- Ti substituting for Ni at the Σ5 (210)[001] symmetric tilt grain boundary in NiAl with the CsCl structure, substituted for Ni where the boundary is most open, one solute atom per 0.73 nm² of grain boundary: r²SCAN (remark: not checked against measurements) segregation energy relative to a substitutional site in bulk NiAl (negative = favorable segregation) -0.37 eV